DFT results

When δ′-niobium nitride (P63/mmc) is calculated with PBE, the DOS within ~0.2 eV of EF is 0.206 states/eV per atom and the mean carrier speed at the Fermi energy is 4.484 10⁵ m/s.
We ran LDA on Co3NiSiPb (P3m1) and found that its net spin moment is 0.14 μB/atom.